First-principles data

formula; space group; case; functional; remark; result
the reaction CH2C(CH2)NC* → CH2CCH2* + CN* on Ni-terminated δ-Ni2Si(100) (axes b < a < c) precovered with 8.6 SiCl per nm²; -; 1.05 nm² cell; RPBE//rev-vdW-DF2; "the layer has a lower arrangement that the search missed; the layer rearranges into a higher form than its reference, and a lower one may exist"; ETS − EIS, with the adsorbed reactant as initial state 2.43 eV
transition state for P diffusion into Si-terminated CoSi2(111); -; 2.0 × 10¹⁴ P atoms/cm², between the preferred adsorption site and the preferred site up to 2.58 Å below the surface; rev-vdW-DF2; the saddle leads to a state with a displaced host atom; "lower frequency of the two P modes orthogonal to the reaction coordinate in a rigid host 318 cm-1; P vibrational frequency (higher of two transverse modes, frozen lattice) 368 cm-1"
Hacac adsorbed on Al/Ru-terminated RuAl(110); -; Hacac: acetylacetone (enol); optB88-vdW//rev-vdW-DF2; the same calculation in rev-vdW-DF2 missed its lab check on binding energies; "harmonic Gibbs free energy of adsorption at 10 Pa and 200 °C -0.24 eV; harmonic Gibbs free energy of adsorption at 10 Pa and 300 °C 0.07 eV; harmonic Gibbs free energy of adsorption at 10 Pa and 400 °C 0.38 eV"
cubic Y2O3; Ia-3; N on O's site next to interstitial H, charge -1, spin 1/2, about C1 symmetry, nucleus: Y with 6 O at 2.24 to 2.39 Å, 3.75 Å from the atom with the most spin; DD-PBE0 on HSE06 geometries; this charge is never the stable one; N↑ − N↓ in the atom's Voronoi cell 0.147 electrons
Cl-covered Pd(100) at a coverage of 3.3 Cl atoms/nm², starting from the clean surface; -; reaction HCl(g) → Cl(surface) + 1/2 H2(g), cell area 1.21 nm²; rev-vdW-DF2//r2SCAN+rVV10; "r2SCAN+rVV10 missed its lab check; its electronic state is in doubt; r2SCAN+rVV10's magnetism here may be an artefact"; mean reaction energy between zero coverage and this coverage -1.20 eV
adsorbate-free Ir(111) surface; -; ordered monolayer of the phosphonic acid C12H11O3P (R-PO(OH)2 → RPO3H* + ½ H2, R = biphenyl-4-yl); optB88-vdW on rev-vdW-DF2 geometries; "not checked against measurements; a thicker slab probably binds a little more strongly; a small difference, which magnifies errors"; "reaction energy ΔEr per molecule inserted into the monolayer (from 3.93 to 4.49 molecules/nm², negative if downhill) -0.4 eV; reaction energy ΔEr per molecule inserted into the monolayer (from 4.49 to 5.24 molecules/nm², negative if downhill) -1.6 eV"
vitreous GeS2; -; one Xe atom; r2SCAN on r2SCAN+rVV10 geometries; "not checked against measurements; a learned potential made the glass; in some cells the barrier is only a lower bound for its path, or the top is approximate, as no saddle converged"; "5-cell median of the bottleneck energy on the easiest permeation path through the glass, relative to the permeant in vacuum 1.27 eV; activation energy for diffusion, from the most stable site to the top of the easiest path through the glass (median of 5 cells) 1.08 eV"
borosilicate glass with a 4:15 molar ratio of boron to silicon (model composition Si30B8O72); -; reaction Si-O + H2 → Si-H + H-O of one molecule with one Si-O bond, a single typical 1.63 Å bond between the attacked Si (bound to 4 O) and the leaving O (bound to 2 Si, bond angle 124°); transition-state theory on r2SCAN+rVV10; "not checked against measurements; the glass is a bond-switching model; no tunnelling or back reaction"; "decadic logarithm of the kinetic prefactor in s⁻¹ with the zero-point vibrational term at 25 °C 8.4; log₁₀ k (k in s⁻¹, from the reactant complex, 400 °C) -12.3; log10 of the reaction rate per bond in s⁻¹ at 400 °C, in equilibrium with the gas at 1 bar -14.2; decadic logarithm of the kinetic prefactor in s⁻¹ with the zero-point vibrational term at 400 °C 8.6; log₁₀ k (k in s⁻¹, from the reactant complex, 900 °C) -3.5; log10 of the reaction rate per bond in s⁻¹ at 900 °C, in equilibrium with the gas at 1 bar -5.3"